{"compound": "(benzene)(1,3-cyclohexadiene)ruthenium adsorbed on bare W(110)", "system": "coverage 0.88 per nm², intact", "method": "r²SCAN+rVV10", "remark": "partly dissociated, with a bond stretched by over 18%", "shortest bond length between an Ru atom of the adsorbate and an W atom of the surface [Å]": 2.62, "shortest bond length between an C atom of the adsorbate and an W atom of the surface [Å]": 2.23, "shortest bond length between an H atom of the adsorbate and an W atom of the surface [Å]": 2.06, "largest adsorption-induced change in Ru-C bond length [Å]": 0.681, "largest adsorption-induced change in C-H bond length [Å]": 0.113, "largest Δr(C–C) upon adsorption [Å]": 0.089}